With LDA, we obtain for a sheet of Re2Se3Te a theoretical band gap of 0.00 eV.